First-principles data

formula & case & functional & remark & log10 of the Ru(0001)/HfO$_{2}$ uptake rate ratio at 350 °C \\
\hline
bare Ru(0001) versus amorphous HfO2 with 6.7 OH per nm² & initial uptake of tricarbonyl(trimethylenemethane)ruthenium after the inhibitor acetic acid (100 Pa; a layer with a one-molecule gap in each cell wherever it stays), precursor at 10 Pa & transition-state theory on optB88-vdW//r²SCAN+rVV10 (no better than guessing on published processes) & r2SCAN+rVV10 missed its lab check on sticking probabilities; first steps on ideal surfaces, not a film's selectivity; one patch of a glass that a learned potential made; this approach missed its lab check on selectivity; uptake on HfO2 may be too high; uptake on Ru(0001) is rough & -5.6 \\